Simulation summary

Al2 C1 N1 Zr4 [P$\bar{3}$m1, No. 164], neutral interstitial aluminum, relative to the pure elements, supercell of 32 atoms / rev-vdW-DF2 (remark: doubtful: it includes the strain energy of another functional's geometry) / defect formation energy -0.25 eV
ZrSiS (zirconium silicon sulfide) [Cmme, No. 67], neutral vacancy on the silicon sublattice, +1.6% biaxial (110) strain, 24-atom supercell, elemental reference states / PBE (remark: doubtful: it includes the strain energy of another functional's geometry) / defect formation energy 1.91 eV
As1 Ca1 O6 Sb1 [P312, No. 149], neutral interstitial copper atom, relative to the pure elements, supercell of 27 atoms / PBEsol / defect formation energy 2.94 eV
zinc-blende GaSb [F-43m], neutral Ga vacancy, 32-atom cell, Ga-rich / PBEsol (remark: doubtful: it includes the strain energy of another functional's geometry) / defect formation energy 1.81 eV
TiP-type zirconium monoarsenide, neutral interstitial hydrogen atom, 32-atom simulation cell, Zr-rich chemical potentials / SevenNet-l3i5 (machine-learned potential) / defect formation energy 0.41 eV
InGa3P4 [R3m], neutral Ga vacancy (site 3 of 3), 32-atom cell, from the pure elements / PBE+D3 (remark: doubtful: it includes the strain energy of another functional's geometry) / defect formation energy 4.19 eV
Al2 C1 Te1 [R3m, No. 160], neutral vacancy on the carbon sublattice, relative to the pure elements, supercell of 28 atoms / PBEsol / defect formation energy 0.77 eV
Se1 Te1 W1 [P$\bar{6}$m2, No. 187], neutral interstitial tungsten, relative to the pure elements, supercell of 24 atoms / PET-OMat-S (machine-learned potential) (remark: doubtful: it includes the strain energy of another functional's geometry) / defect formation energy 4.63 eV
CuAu-ordered InAlAs$_{2}$, neutral vacancy on the arsenic sublattice, relative to the pure elements, supercell of 32 atoms / PBEsol / defect formation energy 3.09 eV
Bi1 In2 Sb1 [R3m, No. 160], neutral antimony-on-bismuth antisite, biaxial ε$_{∥}$ = +0.8% in (0001) ({111} in cubic indices), 28 atoms/cell, μ$_{i}$ from the pure elements / MACE-MPA-0+D3(BJ) (machine-learned potential) / defect formation energy -0.30 eV
Pd2Si [P31m], neutral Si vacancy (site 1 of 2), 27-atom cell, Si-rich / PET-MAD-S 1.6 (machine-learned potential) / defect formation energy 1.92 eV
C5 Si4 Sn1 [R3m, No. 160], neutral tin-on-silicon antisite (site 4 of 4), relative to the pure elements, supercell of 40 atoms / PBE+D3 (remark: doubtful: it includes the strain energy of another functional's geometry) / defect formation energy 3.05 eV
Ge2 Sc2 Te5 [P$\bar{3}$m1, No. 164], neutral vacancy on the tellurium sublattice (next to 3 Ge and 3 Sc), relative to the pure elements, supercell of 36 atoms / rev-vdW-DF2 / defect formation energy 2.49 eV
PdSe$_{2}$ (palladium diselenide) [Pa$\bar{3}$, No. 205], neutral interstitial selenium, 24-atom simulation cell, Pd-rich chemical potentials / optB88-vdW (remark: doubtful: it includes the strain energy of another functional's geometry) / defect formation energy 4.73 eV
Al1 In1 Sb2 [P$\bar{4}$m2, No. 115], neutral antimony-on-indium antisite, relative to the pure elements, supercell of 32 atoms / MACE-MPA-0 (machine-learned potential) / defect formation energy 1.01 eV
Mo3 S4 Se4 W1 [P3m1, No. 156], neutral vacancy on the selenium sublattice (site 3 of 4), relative to the pure elements, supercell of 36 atoms / PET-MAD-S 1.6+D3(BJ) (machine-learned potential) / defect formation energy 3.15 eV
Al3 N1 P1 Sb1 [Cm, No. 8], neutral vacancy on the phosphorus sublattice, relative to the pure elements, supercell of 36 atoms / PBEsol / defect formation energy 2.55 eV
Ge1 N4 Si2 [Pm, No. 6], neutral vacancy on the nitrogen sublattice (site 1 of 8), relative to the pure elements, supercell of 28 atoms / WC (remark: doubtful: it includes the strain energy of another functional's geometry) / defect formation energy 4.25 eV
Al1 Ga1 In2 O6 [P$\bar{6}$m2, No. 187], neutral interstitial lithium atom, relative to the pure elements, supercell of 30 atoms / PBEsol / defect formation energy 0.42 eV
C5 Hf2 Ta3 [C2/m, No. 12], neutral vacancy on the tantalum sublattice (site 2 of 2), relative to the pure elements, supercell of 30 atoms / optB86b-vdW (remark: doubtful: it includes the strain energy of another functional's geometry) / defect formation energy 5.48 eV
Bi1 Sb3 Se1 Te5 [Cm, No. 8], neutral vacancy on the antimony sublattice (site 2 of 3), relative to the pure elements, supercell of 30 atoms / PET-MAD-S 1.6+D3(BJ) (machine-learned potential) / defect formation energy 1.83 eV
tuite (Ca$_{3}$P$_{2}$O$_{8}$), neutral vacancy on the oxygen sublattice (2-fold site), relative to the pure elements, supercell of 52 atoms / PBE (remark: doubtful: it includes the strain energy of another functional's geometry) / defect formation energy 4.41 eV
Sc5GaN6 [P-3m1], neutral N vacancy (site 3 of 3), 48-atom cell, from the pure elements / SevenNet-l3i5 (machine-learned potential) / defect formation energy 2.17 eV
Ge1 O4 Si1 [C2, No. 5], neutral interstitial fluorine atom, relative to the pure elements, supercell of 36 atoms / PBE (remark: doubtful: it includes the strain energy of another functional's geometry) / defect formation energy 0.01 eV